Simulation summary

AlCoIrSc (space group F-43m, No. 216); DFT-PBEsol; lowest optical phonon at the zone centre (negative if imaginary): 194.4 cm⁻¹
Al5In2As4P3 (space group R3m, No. 160), biaxially strained by +1% in the (0001) plane; DFT-PBEsol; lowest optical phonon at the zone centre (negative if imaginary): 33.38 cm⁻¹
KCsAsF6 (space group P3m1, No. 156); DFT-PBEsol; lowest optical phonon at the zone centre (negative if imaginary): 44.77 cm⁻¹
Ba4H4ICl3 (space group I4mm, No. 107); DFT (r2SCAN); lowest optical phonon at the zone centre (negative if imaginary): 63.27 cm⁻¹; mean electronic relative permittivity: 3.559; long-wavelength refractive index (mean over directions): 1.886; birefringence (extraordinary less ordinary index): -0.018
Al3Zn (space group P-6m2, No. 187); hybrid DFT (HSE06); lowest optical phonon at the zone centre (negative if imaginary): 41.67 cm⁻¹
Na2SiSO6 (space group R3, No. 146); SevenNet-0 (machine-learned potential); lowest optical phonon at the zone centre (negative if imaginary): 186.5 cm⁻¹
BiY6O12 (space group R-3, No. 148), biaxially strained by -1.5% in the (11-20) plane; DFT (r2SCAN); lowest optical phonon at the zone centre (negative if imaginary): 123.7 cm⁻¹
W3NiB4 (space group Cm, No. 8); MACE-MPA-0 (machine-learned potential); lowest optical phonon at the zone centre (negative if imaginary): 84.84 cm⁻¹
ordered Ba0.5Sr0.5SbO2Cl (space group Amm2, No. 38); DFT-PBEsol; lowest optical phonon at the zone centre (negative if imaginary): 87.61 cm⁻¹
BeCdHgTe3 (space group P3m1); PET-OMat-S (machine-learned potential); lowest optical phonon at the zone centre (negative if imaginary): 23.83 cm⁻¹; mean lattice thermal conductivity at 300 K: 1.251 W/(m K); lattice thermal conductivity across the c axis at 300 K: 1.400 W/(m K); lattice thermal conductivity along the c axis at 300 K: 0.951 W/(m K); mean lattice thermal conductivity at 300 K with a single isotope of each element: 1.259 W/(m K)
Mg2BaP2O8 (space group R-3, No. 148); SevenNet-0 (machine-learned potential); lowest optical phonon at the zone centre (negative if imaginary): 77.37 cm⁻¹
Ca5Sb2OTe (space group P4/mmm, No. 123); SevenNet-0 (machine-learned potential); lowest optical phonon at the zone centre (negative if imaginary): 43.65 cm⁻¹
Co2WTa3 (space group Fmm2, No. 42); DFT-PBEsol; lowest optical phonon at the zone centre (negative if imaginary): 91.08 cm⁻¹
CdCu2GeSeTe3 (space group Cm, No. 8), biaxially strained by -1.5% in the (001) plane; DFT-PBEsol; lowest optical phonon at the zone centre (negative if imaginary): 41.28 cm⁻¹
Sb2Al2N3P (space group P3m1, No. 156); DFT (r2SCAN); lowest optical phonon at the zone centre (negative if imaginary): -75.93 cm⁻¹
Al5CuMoNb (space group Pmm2, No. 25); MACE-MPA-0 (machine-learned potential); lowest optical phonon at the zone centre (negative if imaginary): 114.9 cm⁻¹